isotropic Eliashberg theory in PBEsol gives LuZrGe (space group P4/nmm) a superconducting critical temperature T_c from the isotropic Eliashberg equations of 0.5 K.

r²SCAN predicts that BaO6TaV (space group #7) has a volume per atom of 13.2 Å³ per atom.

r²SCAN gives PtSnTh (space group #216) a volume per atom of 26.2 Å³ per atom.

r2SCAN+D4 gives SbOF (space group Pca21) a theoretical smallest valence-to-conduction band separation at the same k-point of 3.69 eV.